Calculated properties

- hydroxylated monoclinic ZrO₂(1̄11) surface (4.5 bridging OH/nm²), surface O atom (bonded to 3 Zr, and to Mo of the adsorbate; 0.8 Å below the adsorbate-free surface's top heavy atom) beside intact adsorbed MoO2Cl2, adsorbate coverage of 0.75 per nm²: HSE06 ΔSCF on r2SCAN+rVV10 geometries (remark: its lab check passed, but had no case like this; a bond of the surface opens) core-level O 1s binding energy (from the vacuum level of the adsorbate-free surface, calibrated to one measured line) 535.29 eV, core-level O 1s binding-energy shift (relative to the substrate's own line) 0.65 eV